Crystal; System; Functional; Remark; Desorption energy (E_des) of the etch product [eV]
α-AlF3(01-12) at its fivefold-coordinated site; reaction Al(acac)* + 2 F* → Al vacancy + AlF2(acac)(g) at a top Al atom (originally bonded to 5 F), cell area 1.92 nm²; rev-vdW-DF2//r2SCAN+rVV10; not checked against measurements; 4.74
fluorinated α-Al2O3(0001), with 15.3 F per nm²; reaction Al(CH3)2* + F* → Al vacancy + AlF(CH3)2(g) at a top Al atom (originally bonded to 3 O and 3 F), 1.37 nm² cell; ωB97M-V//r2SCAN+rVV10; not checked against measurements; 2.25
Cl-terminated (-111) surface of monoclinic HfO2 with 9.2 Cl atoms per nm²; reaction Hf(OCH3)2* + 2 Cl* → Hf vacancy + HfCl2(OCH3)2(g) at a top Hf atom (originally bonded to 4 O and 3 Cl), cell area 1.31 nm²; RPBE//r2SCAN+rVV10; "not checked against measurements; includes the strain of a crowded layer; may include a rearrangement of the surface"; -1.85